Computed values

* a-InGaZnO4 (cooling rate 270 K/ps), Zn atom (bonded to 4 O; 1.67 Å from the defect) at an O vacancy (charge 0; the missing O was bonded to 1 In, 1 Ga and 2 Zn; nearest metals Zn at 1.7 Å, Zn at 1.7 Å, Ga at 1.7 Å, In at 2.4 Å and In at 3.4 Å): r²SCAN (remark: not checked against measurements; a learned potential made the glass; includes a lasting rearrangement of the glass; with the core hole its sign may differ) initial-state Zn 1s core-level shift (CLS) from the mean Zn binding energy in the defect-free film 0.35 eV, initial-state chemical shift of the Zn 1s XPS binding energy from the same atom's defect-free value 0.13 eV